LiRhZn2 in Fm-3m was studied in PET-OMAD-S (machine-learned potential), where its Voigt–Reuss–Hill shear modulus equals 35.25 GPa, its E_VRH equals 95.75 GPa, its c11 equals 126.0 GPa, its c12 equals 105.8 GPa, its c44 equals 75.67 GPa and its isotropic Poisson ratio (VRH) equals 0.358.